## BaO12Sc2Sr3Ta2 (Pn-3)
r2SCAN meta-GGA results
ε_inf: 4.36
lowest zone-centre optical mode frequency: 50 cm-1
highest optical phonon frequency for q → 0 including the nonanalytic term: 832 cm-1
mean polar phonon frequency: 90 cm-1
minimum eigenvalue of the static dielectric tensor: 47.6

## boron monosulfide (R-3)
r2SCAN meta-GGA results
ε_inf: 5.32
lowest zone-centre optical mode frequency: 206 cm-1
highest optical phonon frequency for q → 0 including the nonanalytic term: 1012 cm-1
mean polar phonon frequency: 570 cm-1

## C8LiNa3Pd2 (Pm)
HSE06 hybrid DFT results
ε_inf: 4.12
lowest zone-centre optical mode frequency: -59 cm-1
highest optical phonon frequency for q → 0 including the nonanalytic term: 2057 cm-1

## N8Ti3Zn4Zr (P3m1)
r2SCANh results
ε_inf: 8.90
lowest zone-centre optical mode frequency: -45 cm-1
highest optical phonon frequency for q → 0 including the nonanalytic term: 756 cm-1

## Pb4La4Ti7O24 (P3)
r2SCANh results
ε_inf: 5.90
lowest zone-centre optical mode frequency: -54 cm-1
highest optical phonon frequency for q → 0 including the nonanalytic term: 811 cm-1

## LiBiS2 (Fd-3m)
r2SCAN meta-GGA results
ε_inf: 8.53
lowest zone-centre optical mode frequency: 40 cm-1
highest optical phonon frequency for q → 0 including the nonanalytic term: 306 cm-1
mean polar phonon frequency: 66 cm-1

## F6HfZn (Fm-3m)
PBE0 results
ε_inf: 1.99
lowest zone-centre optical mode frequency: 16 cm-1
highest optical phonon frequency for q → 0 including the nonanalytic term: 670 cm-1

## HoCrO3 (Pnma)
PBEsol+U results
ε_inf: 5.45
lowest zone-centre optical mode frequency: 85 cm-1
highest optical phonon frequency for q → 0 including the nonanalytic term: 704 cm-1
lowest IR-active phonon frequency: 120 cm-1
birefringence Δn at zero frequency: 0.26

## CaAu2O4 (I41/a)
B3LYP results
ε_inf: 5.60
lowest zone-centre optical mode frequency: 106 cm-1
highest optical phonon frequency for q → 0 including the nonanalytic term: 681 cm-1